When Si(100) 2×1 with both atoms of every dimer bearing one H, after 1.7 HF per nm² have adsorbed (1.18 nm² surface cell) is calculated with rev-vdW-DF2//r²SCAN+rVV10 (remark: a rebuilt layer, which a real surface needn't reach; r2SCAN+rVV10 missed its lab check on level shifts), the ΔV_vac relative to the unmodified surface, referenced to the bulk-like potential in the slab interior is 0.21 eV.
We ran HSE06//r²SCAN+rVV10 on initially unpassivated, dimerized germanium (100) in the buckled p(2×2) structure, after adsorbing 9.4 bromine atoms per nm² (1.28 nm² surface cell) (remark: a rebuilt layer, which a real surface needn't reach; r2SCAN+rVV10 missed its lab check on level shifts) and found that its ΔV_vac relative to the unmodified surface, referenced to the bulk-like potential in the slab interior is 1.31 eV.
We ran rev-vdW-DF2//r²SCAN+rVV10 on AlN(0001), with NH2 on three in four of the top Al atoms and NH3 on the rest, after adsorbing 8.0 HF per nm² (1.00 nm² cell) (remark: the polar slab has an unscreened field) and found that its ΔV_vac relative to the unmodified surface, referenced to the bulk-like potential in the slab interior is 0.79 eV.
When the GaN (0001) face bearing H2O on one in four first-layer Ga atoms and OH on all the others, once Br has displaced 1.0 OH/nm² (1.05 nm² surface cell) is calculated with RPBE//r²SCAN+rVV10 (remark: the polar slab has an unscreened field; the starting surface has a lower form), the ΔV_vac relative to the unmodified surface, referenced to the bulk-like potential in the slab interior is 0.11 eV.
When fluorinated wurtzite ZnO(0001), with 5.6 bridging F per nm², after replacing 1.8 O per nm² by 2 F each (1.08 nm² cell) is calculated with r²SCAN+rVV10 (remark: a rebuilt layer, which a real surface needn't reach; the polar slab has an unscreened field), the ΔV_vac relative to the unmodified surface, referenced to the bulk-like potential in the slab interior is 0.35 eV.
When an initially bare amorphous InGaZnO4 slab with 6.0 O/nm² removed and 2 Cl added in place of each (1.16 nm² surface cell) is calculated with RPBE//r²SCAN+rVV10 (remark: a rebuilt layer, which a real surface needn't reach; one patch of a glass that a learned potential made), the ΔV_vac relative to the unmodified surface, referenced to the bulk-like potential in the slab interior is 1.03 eV.
We ran HSE06//r²SCAN+rVV10 on the surface formed by adsorbing HCl on bare rutile SnO2(110) at an areal density of 2.3 nm⁻² (1.29 nm² surface cell) (remark: sensitive to the slab's thickness) and found that its ΔV_vac relative to the unmodified surface, referenced to the bulk-like potential in the slab interior is 0.00 eV.
When hydroxylated h-La2O3(0001) (rearranged, surface OH) after OH → F substitution at 0.8 nm⁻² (1.20 nm² surface cell) is calculated with r²SCAN+rVV10, the ΔV_vac relative to the unmodified surface, referenced to the bulk-like potential in the slab interior is 0.04 eV.
When fluorinated α-Al2O3(0001), with 15.3 bridging F per nm², after adsorbing 0.7 HF per nm² (1.37 nm² cell) is calculated with rev-vdW-DF2//r²SCAN+rVV10, the ΔV_vac relative to the unmodified surface, referenced to the bulk-like potential in the slab interior is 0.44 eV.
When an initially bare amorphous HfO2 slab with 2.5 O/nm² removed and 2 Br added in place of each (1.20 nm² surface cell) is calculated with RPBE//r²SCAN+rVV10 (remark: a rebuilt layer, which a real surface needn't reach; one patch of a glass that a learned potential made), the ΔV_vac relative to the unmodified surface, referenced to the bulk-like potential in the slab interior is 0.41 eV.
We ran r²SCAN+rVV10 on a rearranged form of fluorinated rutile TiO2(110), with terminal F and bridging F, after adsorbing 7.0 HF per nm² (1.15 nm² cell) (remark: a rebuilt layer, which a real surface needn't reach; sensitive to the slab's thickness) and found that its ΔV_vac relative to the unmodified surface, referenced to the bulk-like potential in the slab interior is -0.40 eV.
When initially clean InP(110) after adsorption of 8.2 Cl atoms per nm² (1.47 nm² surface cell) is calculated with rev-vdW-DF2//r²SCAN+rVV10 (remark: a rebuilt layer, which a real surface needn't reach; r2SCAN+rVV10 missed its lab check on level shifts), the ΔV_vac relative to the unmodified surface, referenced to the bulk-like potential in the slab interior is 1.53 eV.
We ran r²SCAN+rVV10 on Si0.5Ge0.5(100)-(2×1), with one H on each dimer atom, after adsorbing 3.3 HF per nm² (1.23 nm² surface cell) (remark: a rebuilt layer, which a real surface needn't reach; one random arrangement of the alloy; this method missed its lab check on level shifts) and found that its ΔV_vac relative to the unmodified surface, referenced to the bulk-like potential in the slab interior is 0.40 eV.
When the pristine monoclinic ZrO2(-111) slab after adding 6.8 HF per nm² as adsorbate (1.33 nm² surface cell) is calculated with RPBE//r²SCAN+rVV10 (remark: a rebuilt layer, which a real surface needn't reach), the ΔV_vac relative to the unmodified surface, referenced to the bulk-like potential in the slab interior is 0.58 eV.
When a MoS2 monolayer with an H adatom density of 11.5 nm⁻² (1.40 nm² surface cell) is calculated with rev-vdW-DF2//r²SCAN+rVV10 (remark: a rebuilt layer, which a real surface needn't reach), the ΔV_vac relative to the unmodified surface, referenced to the bulk-like potential in the slab interior is -0.39 eV.
We ran RPBE//r²SCAN+rVV10 on an otherwise bare In2O3(111) slab in the bixbyite structure carrying 1.7 adsorbed HCl per nm² (1.78 nm² surface cell) and found that its ΔV_vac relative to the unmodified surface, referenced to the bulk-like potential in the slab interior is 0.00 eV.
When HF-modified α-MoO3(010) (10.8 molecules/nm² adsorbed on the bare surface) (1.29 nm² surface cell) is calculated with rev-vdW-DF2//r²SCAN+rVV10 (remark: a rebuilt layer, which a real surface needn't reach; the slab may be too thin), the ΔV_vac relative to the unmodified surface, referenced to the bulk-like potential in the slab interior is -0.57 eV.
We ran RPBE//r²SCAN+rVV10 on 4H-SiC(0001), with one H on each top Si atom, after adsorbing 1.0 HCl per nm² (0.98 nm² surface cell) (remark: a rebuilt layer, which a real surface needn't reach; on the hexagonally stacked one of this polytype's two terraces; r2SCAN+rVV10 missed its lab check on level shifts) and found that its ΔV_vac relative to the unmodified surface, referenced to the bulk-like potential in the slab interior is 0.07 eV.
We ran RPBE//r²SCAN+rVV10 on a rearranged form of bare β-Si3N4(0001), after replacing 2 N by 3 O at 1.3 places per nm² (1.50 nm² surface cell) (remark: a rebuilt layer, which a real surface needn't reach) and found that its ΔV_vac relative to the unmodified surface, referenced to the bulk-like potential in the slab interior is 0.08 eV.
When a rearranged OH-bearing amorphous SiO2 surface at an adsorbed HF coverage of 2.8 nm⁻² (1.45 nm² surface cell) is calculated with RPBE//r²SCAN+rVV10 (remark: a rebuilt layer, which a real surface needn't reach; one patch of a glass that a learned potential made), the ΔV_vac relative to the unmodified surface, referenced to the bulk-like potential in the slab interior is 0.68 eV.
When HF-adsorbed β-Ga2O3(010) (rearranged, initially clean, 15.3 molecules/nm²) (1.37 nm² surface cell) is calculated with rev-vdW-DF2//r²SCAN+rVV10 (remark: a rebuilt layer, which a real surface needn't reach), the ΔV_vac relative to the unmodified surface, referenced to the bulk-like potential in the slab interior is -0.41 eV.
We ran HSE06//r²SCAN+rVV10 on initially bare GaAs(110), after adsorbing 0.7 HF per nm² (1.35 nm² cell) (remark: r2SCAN+rVV10 missed its lab check on level shifts) and found that its ΔV_vac relative to the unmodified surface, referenced to the bulk-like potential in the slab interior is 0.22 eV.